First-principles data

orthorhombic Mo$_{3}$Fe [Cmmm, no. 65] by r²SCAN => electric field gradient V$_{zz}$ at Fe -1.47 ×10²¹ V/m², (V$_{xx}$ − V$_{yy}$)/V$_{zz}$ at the Fe site 0.77
orthorhombic Bi$_{2}$TiO$_{5}$ [Pnma, no. 62] by r²SCAN => electric field gradient V$_{zz}$ at Ti -3.55 ×10²¹ V/m², (V$_{xx}$ − V$_{yy}$)/V$_{zz}$ at the Ti site 0.55, magnitude of the Ti quadrupole coupling constant 21.2 MHz, highest pure quadrupole resonance frequency of titanium 4.41 MHz
monoclinic CsBe$_{2}$GaCl$_{6}$ [C2/c, no. 15] by r²SCAN+rVV10 => electric field gradient V$_{zz}$ at Cs -1.14 ×10²¹ V/m², (V$_{xx}$ − V$_{yy}$)/V$_{zz}$ at the Cs site 0.56, magnitude of the Cs quadrupole coupling constant 0.095 MHz, highest pure quadrupole resonance frequency of cesium 0.020 MHz, electric field gradient V$_{zz}$ at Be 0.98 ×10²¹ V/m², (V$_{xx}$ − V$_{yy}$)/V$_{zz}$ at the Be site 0.13
orthorhombic Ca$_{2}$Ni$_{4}$Ge$_{3}$ [Cmce, no. 64] by r²SCAN => electric field gradient V$_{zz}$ at Ca 1.13 ×10²¹ V/m², (V$_{xx}$ − V$_{yy}$)/V$_{zz}$ at the Ca site 0.86, magnitude of the Ca quadrupole coupling constant 1.11 MHz, highest pure quadrupole resonance frequency of calcium 0.220 MHz